First-principles data

Calculations on MgHg₂S₃ (Cc, monoclinic) ([010] axis strained uniaxially by +2.4%) with LDA yield a computed minimum vertical band gap of 0.438 eV.
Calculations on Ga2Al3P3As2 (Imm2) (at 3 GPa) with PBEsol yield a computed minimum vertical band gap of 1.383 eV.
With HSE06, we obtain for In₄GaP₅ (Imm2, orthorhombic) a computed minimum vertical band gap of 1.554 eV. As measured, Ga0.2In0.8P (alloy, F-43m) has a band gap of 1.54 eV (single crystal, 300 K, direct, absorption).
Calculations on TeS₂ (R3̄m, rhombohedral) (biaxial ε∥ = -1%, (0001) plane) with HSE06+D3 yield a computed minimum vertical band gap of 1.148 eV, a strain energy Es of 1.774 meV/atom and an average in-plane stress (σxx + σyy)/2 (tensile > 0) of -1.206 GPa.
Calculations on Tl₂AlH₅ (P4/mmm, tetragonal) with GW (G₀W₀@r2SCAN) yield a computed minimum vertical band gap of 2.520 eV.
Calculations on CsRbGeBr₄ (I4mm, tetragonal) (biaxial ε∥ = -2%, (110) plane) with HSEsol yield a computed minimum vertical band gap of 1.593 eV.
With PBEsol, we obtain for YScAlN₃ (P3m1, trigonal) ([0001] axis strained uniaxially by -1%) a computed minimum vertical band gap of 1.371 eV.
With HSE06, we obtain for Li₂TlAsBr₆ (R3̄, rhombohedral) a computed minimum vertical band gap of 3.286 eV and an orientationally averaged effective hole mass (harmonic average) of 0.640 m0.
Calculations on SrPbF₆ (R3̄, rhombohedral) with QSGW yield a computed minimum vertical band gap of 8.232 eV.
Calculations on In₂GaP₃ (I4̄m2, tetragonal) with HSE06 yield a computed minimum vertical band gap of 1.629 eV.
Calculations on BaPdH₆ (R3̄m, rhombohedral) (in the unit cell of SrPdH₆) with HSE06 yield a computed minimum vertical band gap of 2.892 eV.
With PBEsol, we obtain for BeZnTe₂ (P3m1, trigonal) (biaxial ε∥ = -1.5%, (0001) plane) a computed minimum vertical band gap of 1.853 eV.
Calculations on MgCd₃Te₄ (P3m1, trigonal) with DD-RSH-CAM+SOC yield a computed minimum vertical band gap of 1.916 eV.
Calculations on Al₂In₂PAsSb₂ (Cm, monoclinic) ([100] axis strained uniaxially by -0.5%) with r2SCAN yield a computed minimum vertical band gap of 0.177 eV.
Calculations on CdAt₂ (R3̄m, rhombohedral) (pressure: 0.5 GPa) with Hartree-Fock+SOC yield a computed minimum vertical band gap of 6.855 eV.
Calculations on Ca₃SSe₂ (P3̄m1, trigonal) with r2SCANh yield a computed minimum vertical band gap of 4.032 eV.
With HSEsol+SOC, we obtain for LiCu₃TiTe₄ (P4̄3m, cubic) (biaxial ε∥ = +3%, (111) plane) a computed minimum vertical band gap of 2.086 eV, a strain energy Es of 8.065 meV/atom and an average in-plane stress (σxx + σyy)/2 (tensile > 0) of 1.745 GPa.
With vdW-DF-C09, we obtain for KMg₄Sb₃ (R3̄m, rhombohedral) a computed minimum vertical band gap of 0.715 eV.
Calculations on Ba₃CaSe₄ (Cmmm, orthorhombic) with mBEEF yield a computed minimum vertical band gap of 2.727 eV.
With DD-r2SCANH, we obtain for GaAl₂P₂Sb (I4̄m2, tetragonal) (biaxial ε∥ = +3%, (001) plane) a computed minimum vertical band gap of 1.638 eV.
Calculations on Ga4AlP4As (Imm2) (-1.6% biaxial strain in the (010) plane) with PBEsol yield a computed minimum vertical band gap of 1.158 eV.
With M06-SX, we obtain for AlB₃P₄ (Cm, monoclinic) (biaxial ε∥ = +1.6%, (010) plane) a computed minimum vertical band gap of 1.462 eV.
Calculations on Ga₂Al₃As₄P (R3m, rhombohedral) with HISS yield a computed minimum vertical band gap of 2.482 eV.
With TASK, we obtain for InAl₂P₃ (Imm2, orthorhombic) (biaxial ε∥ = +2.4%, (001) plane) a computed minimum vertical band gap of 2.607 eV.